| Crystal | Case | Method | Remark | Result |
|---|---|---|---|---|
| the reaction Ir(EtCp)(cod)* → Ir(cyclo[C(CH2CH2)CHCHCHCH])(cod)* + H* on Ir(100) | cod: 1,5-cyclooctadiene | r2SCAN+rVV10//rev-vdW-DF2 | the same calculation in rev-vdW-DF2 missed its lab check | activation energy (E<sub>a</sub>) relative to the adsorbed reactant state 0.41 eV; E<sub>TS</sub> − E(gas-phase reactant) -1.82 eV |
| H abstraction from CH<sub>3</sub>CH<sub>2</sub>I* to give CH<sub>3</sub>CHI* and H* on Mo(110) bearing 1.7 PhEt per nm² | 1.75 nm² cell, PhEt: ethylbenzene | r2SCAN+rVV10//rev-vdW-DF2 | the same calculation in rev-vdW-DF2 missed its lab check on clean surfaces' barriers; the barrier may be far too high, as the path may not begin at the reactant's lowest pose; the layer rearranges into a higher form than its reference, and a lower one may exist; the search may have missed a lower arrangement of the layer; the path may rise further; only an estimate, as no saddle converged; further bonds break past the saddle; the top lies below the separated reactants or products | activation energy (E<sub>a</sub>) relative to the adsorbed reactant state 0.52 eV |
| the reaction CH3CH(CH3)OH* → CH3C(CH3)OH* + H* on Rh(111) precovered with 3.0 PF3 per nm² | 1.01 nm² cell | optB88-vdW//rev-vdW-DF2 | the same calculation in rev-vdW-DF2 missed its lab check on clean surfaces' barriers | activation energy (E<sub>a</sub>) relative to the adsorbed reactant state 0.90 eV; ΔE<sub>a</sub>,app (covered − clean), with gas-phase reference states -0.22 eV |
| reaction Ni(CH2CHCH2)(Cp)* → Ni(CH2CHCH2)* + (Cp)* on Al/Ni-terminated NiAl(110) precovered with 12.8 Al per nm² | 0.94 nm² cell | optB88-vdW//rev-vdW-DF2 | the same calculation in rev-vdW-DF2 missed its lab check on clean surfaces' barriers; the surface itself rearranges; the barrier may be far too high, as the path may not begin at the reactant's lowest pose; the saddle has no imaginary mode on a rigid slab; DFT didn't follow the whole path | activation energy (E<sub>a</sub>) relative to the adsorbed reactant state 1.09 eV; reverse E<sub>a</sub> relative to isolated adsorbed products 2.10 eV |
| reaction Ru(acac)2(CO)<sub>2</sub>* → Ru(acac)(CO)<sub>2</sub>* + acac* on Ru(0001) precovered with 5.7 NH per nm² | 1.59 nm² cell, acac: acetylacetonate | r2SCAN+rVV10//rev-vdW-DF2 | the same calculation in rev-vdW-DF2 missed its lab check on clean surfaces' barriers; DFT didn't follow the whole path | activation energy (E<sub>a</sub>) relative to the adsorbed reactant state 0.96 eV |
| the reaction CH2CH* → CH2* + CH* on Al-terminated Ni2Al3(10-11) | - | optB88-vdW//rev-vdW-DF2 | the same calculation in rev-vdW-DF2 missed its lab check | activation energy (E<sub>a</sub>) relative to the adsorbed reactant state 1.09 eV |